Task: estimate the DFT (r2SCAN) result for ZnBeS2 (R3m).
Answer: enthalpy of formation -1.05 eV/atom

Q: What does r²SCAN+rVV10 give for SrTcP (P4/nmm)?
A: The enthalpy of formation is -0.77 eV/atom.

Q: What does DFT (r2SCAN) give for La₆MgSi₂ (Immm)?
A: The enthalpy of formation is -0.41 eV/atom.

Q: What does DFT (r2SCAN) give for Cu₂HgSiTe₃Se (Cm)?
A: The enthalpy of formation is -0.19 eV/atom.

Task: estimate the DFT (r2SCAN) result for B1 YN.
Answer: enthalpy of formation -1.96 eV/atom
When it is measured, the formation enthalpy is -71.5 kcal/mol (fcc, 298 K).

Q: What does DFT (r2SCAN) give for LaMg3Ru (P21/m)?
A: The enthalpy of formation is -0.15 eV/atom.

Q: What does DFT (r2SCAN) give for Sc₂NiSi₃ (Amm2)?
A: The enthalpy of formation is -0.40 eV/atom.

Task: estimate the DFT (r2SCAN) result for La₁₆RuPd₃₁B₃₂C₁₆ (I4̄2m).
Answer: enthalpy of formation -0.58 eV/atom

Task: estimate the DFT (r2SCAN) result for FePt₃Sb₈ (P2/m).
Answer: enthalpy of formation -0.37 eV/atom

Q: What does r²SCAN+rVV10 give for LaY₃O₆ (Ia3̄)?
A: The enthalpy of formation is -3.85 eV/atom.

Task: estimate the DFT (r2SCAN) result for Sm2ZnGa3 (Fmmm).
Answer: enthalpy of formation -0.71 eV/atom

Q: What does DFT (r2SCAN) give for Co₄Pt (I4/m)?
A: The enthalpy of formation is -0.04 eV/atom.

Q: What does r²SCAN+rVV10 give for La₅In₃Br (P6₃/mcm)?
A: The enthalpy of formation is -0.84 eV/atom.

Q: What does r²SCAN+rVV10 give for Bi₁₁In₂₀NbSe₄₈ (P1)?
A: The enthalpy of formation is -0.51 eV/atom.

Q: What does DFT (r2SCAN) give for YTi₄Co₅ (P4/mmm)?
A: The enthalpy of formation is -0.32 eV/atom.

Q: What does DFT (r2SCAN) give for SrVTeO6 (P-31c)?
A: The enthalpy of formation is -2.23 eV/atom.

Q: What does r²SCAN+rVV10 give for ErCu₂ScTe₄ (P2/m)?
A: The enthalpy of formation is -0.96 eV/atom.

Q: What does DFT (r2SCAN) give for RhPd23Sb12Te12 (R3)?
A: The enthalpy of formation is -0.40 eV/atom.

Task: estimate the r²SCAN+rVV10 result for Li₉AgCd₂ (P3̄m1).
Answer: enthalpy of formation -0.13 eV/atom

Q: What does r²SCAN+rVV10 give for ZnAlAsS (R3m)?
A: The enthalpy of formation is -0.79 eV/atom.

Q: What does r²SCAN+rVV10 give for Ba₂CuO₃ (Immm)?
A: The enthalpy of formation is -2.25 eV/atom.

Task: estimate the r²SCAN+rVV10 result for CsIn₂Br₃ (Pmc2₁).
Answer: enthalpy of formation -1.15 eV/atom

Q: What does DFT (r2SCAN) give for Sr₂Bi₂Te₅ (P3̄m1)?
A: The enthalpy of formation is -1.02 eV/atom.

Q: What does r²SCAN+U+rVV10 give for CaCu₂O₂ (I4₁/amd)?
A: The enthalpy of formation is -1.63 eV/atom.

Task: estimate the DFT (r2SCAN) result for Ca3BiMn4O12 (Pm).
Answer: enthalpy of formation -2.39 eV/atom

Q: What does DFT (r2SCAN) give for defect stannite ZnGa₂Se₄?
A: The enthalpy of formation is -0.76 eV/atom.

Q: What does DFT (r2SCAN) give for CoMnN2 (R3m)?
A: The enthalpy of formation is -0.19 eV/atom.

Q: What does DFT (r2SCAN) give for CoTe7Se8O32 (P1)?
A: The enthalpy of formation is -0.87 eV/atom.

Task: estimate the r²SCAN+rVV10 result for Sc₂TaB₆ (P6/mmm).
Answer: enthalpy of formation -0.98 eV/atom

Q: What does DFT (r2SCAN) give for YCu₂Al₅ (Immm)?
A: The enthalpy of formation is -0.38 eV/atom.

Q: What does DFT (r2SCAN) give for Bi₇GaV₂₄O₇₂ (C2)?
A: The enthalpy of formation is -2.27 eV/atom.

Task: estimate the DFT (r2SCAN) result for Pb16Zn4Ti3SnNb8O48 (Cm).
Answer: enthalpy of formation -2.16 eV/atom